Simulation summary

Calculations on NaYbS2 in R-3m (-2% uniaxial strain along [0001]) with r²SCAN (remark: 4f levels left out) yield an energy relative to the unstrained cell of 2.041 meV/atom and a uniaxial stress, positive in tension of -1.437 GPa. With PET-OMAD-S (machine-learned potential), we obtain for CdZnSSe in P3m1 (-3% biaxial strain in the (0001) plane) an energy relative to the unstrained cell of 13.53 meV/atom and a mean in-plane stress, positive in tension of -3.215 GPa. With MACE-MPA-0 (machine-learned potential), we obtain for WMoN2 in Pmm2 (-0.5% uniaxial strain along [001]) an energy relative to the unstrained cell of 0.392 meV/atom and a uniaxial stress, positive in tension of -2.575 GPa. With PET-OMAD-S (machine-learned potential), we obtain for CoCuTe4 in P21/c (-1.5% biaxial strain in the (001) plane) an energy relative to the unstrained cell of 4.093 meV/atom and a mean in-plane stress, positive in tension of -2.037 GPa.